First-principles data

compound, space group, system, theory, result
cobalt(II) bromide, -, freestanding sheet, rev-vdW-DF2, max. atomic spin moment ms 2.424 Bohr magnetons
zirconium ditelluride, -, "freestanding sheet, bilayer, 180° twist, Te on top of Te", PBE+D3(BJ), WF 4.85 eV
FeCo2BSn, P4/mmm, -, PBEsol, average DOS within approximately ±0.4 eV of the Fermi level 0.913 states/eV per atom; spin polarisation in the vicinity of the Fermi level -21.08 %; max. atomic spin moment ms 0.778 Bohr magnetons
monoclinic PdBrCl, P2/c, 2/2 SL, rev-vdW-DF2, conduction-band effective mass 0.68 m₀